Computed values

Crystal	Symmetry	System	Theory	Smallest ħω of the three localized F modes in a rigid host lattice [meV]	Second-lowest of the three local vibrational mode energies of F (host atoms fixed) [meV]	Highest F vibrational frequency ħω in the rigid-lattice approximation [meV]
Ta₂AlC	P6₃/mmc	one F atom captured by the C monovacancy, F coordination: 3 Ta + 3 Al	r2SCAN meta-GGA	38	53	53